First-principles data

| Crystal | System | Method | Conduction band minimum below the vacuum level [eV] |
|---|---|---|---|
| zinc-blende Si0.5Ge0.5 (110) surface | 15.7 Å film, hydrogen-capped | PBE | 3.57 |